Calculated properties

With HSE06 on r²SCAN geometries, we obtain for interstitial H (charge 0; as H on metal; nearest metals Ga at 1.8 Å, In at 2.0 Å, Zn at 2.4 Å, In at 2.5 Å and Ga at 2.8 Å) in amorphous In-Ga-Zn oxide (In:Ga:Zn = 3:2:1) (remark: not checked against measurements; a learned potential made the glass; the structure isn't a minimum in HSE06; this form is never the stable one in HSE06) an In, Ga and H hyperfine-induced ESR width (SD of the full spectrum about its centre) of 23.4 mT, a standard deviation σ of the entire In, Ga and H hyperfine pattern in ESR after removing the nucleus with the largest contribution of 16.2 mT and a spin participation ratio (as a fraction of a cell of about 170 atoms) of 0.074. With DD-PBE0, we obtain for N_O in amorphous In-Ga-Zn-O (In:Ga:Zn = 2:3:1) (where the host O had one 1.87 Å bond to Ga and two bonds to In of 2.12 and 2.14 Å) (remark: a learned potential made the glass; not checked against measurements, and a related check on crystals missed; one site in one model) a (-/+) thermodynamic transition level below the conduction band edge of 1.14 eV and a (-/+) thermodynamic transition level above the valence band edge of 2.54 eV.